Calculated properties

We ran DFT (PBEsol) on Se diffusion along the Σ5 (210)[001] symmetric tilt grain boundary in fcc Ag (remark: the same calculation in r2SCAN missed its lab check) and found that its migration barrier of the pair of substitutional Se and a vacancy on Ag sites (along [001]) is 0.69 eV.